First-principles data

compound  symmetry  theory  result
C<sub>19</sub>H<sub>16</sub>BrOP  P2<sub>1</sub>  r²SCAN+rVV10  m*<sub>h</sub>,b 7.0 m_0; m<sub>h</sub>* at 5° from [10−1] 22 m_0
NaLi<sub>6</sub>TaO<sub>6</sub>  R-3m  DFT-r2SCAN  hole eff. mass (ab plane) 1.6 m_0; m<sub>h</sub>* along c 4.7 m_0